Ta5Ni8 (space group R-3m), (0001) surface by DFT (r2SCAN) → r²SCAN adsorption energy E_ads of molecularly adsorbed CH4 -0.26 eV
Co1 Cu1 Sc2 Sn2 (space group P3m1), (10-12) slab by DFT (r2SCAN) → r²SCAN adsorption energy E_ads of molecularly adsorbed CH4 -0.24 eV
Ge5 Sr9 (space group P6_3/m), (0001) slab by DFT (r2SCAN) → r²SCAN adsorption energy E_ads of molecularly adsorbed CH4 -0.12 eV
Co3 Pd4 (space group C2/m), (112) slab by DFT (r2SCAN) → r²SCAN adsorption energy E_ads of molecularly adsorbed CH4 -0.10 eV